formula, space group, case, functional, remark, result
monoclinic ordered Sn0.25Si0.125Ge0.625, No. 8, "+3% biaxial strain in the (001) plane, other dimensions held", r2SCAN meta-GGA, -, "strain-induced change in total energy 20.05 meV atom⁻¹; average in-plane normal stress (+ tensile, − compressive) 3.955 GPa"
Zr2NiSi2, Immm, -, HSE06 hybrid DFT, -, volume 15.9 A^3/atom
cubic K2NbBiO6, No. 225, -, r2SCAN meta-GGA, without LO-TO splitting, highest phonon wavenumber at q = 0 (without LO–TO splitting) 816 cm-1
trigonal MoZnInF6, No. 149, -, DFT (PBEsol), -, lowest optical phonon frequency at Γ (imaginary shown as negative) 57.83 cm-1
tetragonal GdFe2Si2, No. 139, on the lattice of LaFe2Si2, DFT (PBEsol), without LO-TO splitting, highest phonon wavenumber at q = 0 (without LO–TO splitting) 399 cm-1
hexagonal AgZn5, No. 189, -, MACE-MPA-0 (machine-learned potential), -, elastic constant C44 26.74 GPa; Poisson's ratio (Voigt–Reuss–Hill average) 0.361; polycrystalline P-wave velocity 3.571 km s⁻¹; transverse wave speed c_T in a polycrystalline solid 1.664 km s⁻¹; θ_D from elastic constants 225.2 K
tetragonal AuAg2Zn, No. 139, on the lattice of AuCu2Zn, TM, -, average DOS within approximately ±0.2 eV of the Fermi level 0.248 states/eV per atom; average v_F 13.17 10⁵ m/s
trigonal ordered InP0.5As0.25Sb0.25, No. 156, at 1 GPa, r2SCAN meta-GGA, -, change in cell volume -1.674 %